{"compound": "ferroelectric orthorhombic hafnium(IV) oxide", "system": "interstitial oxygen (O_i), charge +1, spin 1/2, about C1 symmetry, nucleus: O with 3 Hf at 2.06 to 2.16 Å, 3.38 Å from the atom with the most spin", "method": "HSE06 hybrid DFT", "remark": "this charge is never the stable one; the electron may be partly the host's own", "PAW-sphere p spin population of the atom [electrons]": 0.019}
{"compound": "alpha-quartz silicon(IV) oxide", "system": "carbon replacing silicon complexed with fluorine replacing oxygen (C_Si–F_O), charge 0, spin 1/2, about C1 symmetry, nucleus: O with 1 C at 1.34 Å and 1 Si at 1.60 Å, 1.34 Å from the atom with the most spin", "method": "HSE06 hybrid DFT", "PAW-sphere p spin population of the atom [electrons]": 0.058}
{"compound": "beta-trisilicon tetranitride", "space_group": "P63/m", "system": "titanium replacing silicon complexed with hydrogen in an interstitial position (Ti_Si–H_i), charge -2, spin 1/2, about Cs symmetry, nucleus: N with 2 Si at 1.69 Å and 1 Ti at 2.07 Å, 2.07 Å from the atom with the most spin", "method": "HSE06 hybrid DFT", "PAW-sphere p spin population of the atom [electrons]": -0.006}
{"compound": "sapphire (aluminum(III) oxide)", "system": "arsenic replacing aluminum (As_Al), charge -1, spin 1/2, about C3 symmetry, nucleus: O with 4 Al at 1.87 to 1.99 Å, 2.9 Å from the atom with the most spin, mean of 3 alike", "method": "HSE06 hybrid DFT", "PAW-sphere p spin population of the atom [electrons]": 0.015}